Pb4SSe3 (space group No. 47) was studied in DFT (PBEsol), where its volume equals 27.7 Å³/atom.
AgAuSn6Bi2 (space group C2) was studied in DFT (PBEsol), where its near-Fermi-level density of states (DOS, window half-width ≈ 0.2 eV) equals 0.469 states/eV per atom.
Ga5PAs4 (space group R3m) (+2% biaxial strain in the (0001) plane) was studied in CHGNet 0.3.0 (machine-learned potential), where its volume equals 23.4 Å³/atom.
AgCo3 (space group No. 47) was studied in r2SCAN meta-GGA (remark: doubtful: it includes the strain energy of another functional's geometry), where its formation enthalpy equals 0.28 eV/atom.